formula & case & functional & remark & reaction energy for dissociation at 0 K [eV] \\
\hline
gas-phase dissociation GaMe2(SMe)⁺ → GaMe(SMe) + CH3⁺ & - & ωB97M-V//ωB97X-D3(BJ) & not checked against measurements & 4.57 \\
gas-phase elimination of atomic fluorine from CF$_3$CHF⁺ yielding C$_2$HF$_3$⁺ & parent molecule: 1,2,2,2-tetrafluoroethyl radical & ωB97M-V//ωB97X-D3(BJ) & not checked against measurements & 3.17 \\
gas-phase dissociation MoCl5(NMe3)⁻ → MoCl4(NMe3) + Cl⁻ & - & ωB97M-V//ωB97X-D3(BJ) & not checked against measurements; far from the other functionals & 1.95 \\
cleavage of free SbOCl$_3$⁺ into SbCl$_3$ and O with the charge retained on the O fragment & - & ωB97M-V//ωB97X-D3(BJ) & not checked against measurements & 5.81 \\
cleavage of free NbBr$_3$⁺ into NbBr$_2$ and Br with the charge retained on the Br fragment & - & ωB97M-V//ωB97X-D3(BJ) & not checked against measurements & 7.39 \\
gas-phase elimination of atomic chlorine from TiCl$_3$(NH$_2$)⁺ yielding TiCl$_2$(NH$_2$)⁺ & - & ωB97M-V//ωB97X-D3(BJ) & not checked against measurements & 2.18 \\
gas-phase fragmentation [C$_2$F$_5$]⁺ → [CF$_3$]⁺ + CF$_2$ & parent molecule: pentafluoroethyl radical & ωB97M-V//ωB97X-D3(BJ) & not checked against measurements & 2.15 \\
the gas-phase dissociation InMe2F⁺ → InMeF + CH3⁺ & - & ωB97M-V//ωB97X-D3(BJ) & not checked against measurements & 3.33 \\
the gas-phase dissociation Zn(OAc)2⁺ (rearranged) → Zn(OAc) + OAc⁺ (rearranged) & - & ωB97M-V//ωB97X-D3(BJ) & not checked against measurements & 2.22 \\
the gas-phase dissociation SbH2Me⁺ → SbHMe⁺ + H & - & ωB97M-V//ωB97X-D3(BJ) & not checked against measurements & 2.10 \\
gas-phase dissociation TeCl(OMe)⁻ → TeCl⁻ + OCH3 & - & ωB97M-V//ωB97X-D3(BJ) & not checked against measurements & 1.79 \\
gas-phase dissociation TeH(NMe2)⁻ (in loosely held pieces) → TeH + NMe2⁻ & - & ωB97M-V//ωB97X-D3(BJ) & not checked against measurements & 1.82 \\
gas-phase dissociation GeHMe⁺ → GeH + CH3⁺ & - & ωB97M-V//ωB97X-D3(BJ) & not checked against measurements & 4.08 \\
cleavage of free CH$_4$⁺ into CH$_3$ and H with the charge retained on the H fragment & - & ωB97M-V//ωB97X-D3(BJ) & not checked against measurements & 5.44 \\
gas-phase dissociation HfCp(OH)2⁺ → HfCp(OH) + OH⁺ & - & ωB97M-V//ωB97X-D3(BJ) & not checked against measurements; spin-contaminated & 12.61 \\
gas-phase dissociation In(iPr)2⁻ → In(iPr) + iPr⁻ & - & ωB97M-V//ωB97X-D3(BJ) & not checked against measurements & 2.43 \\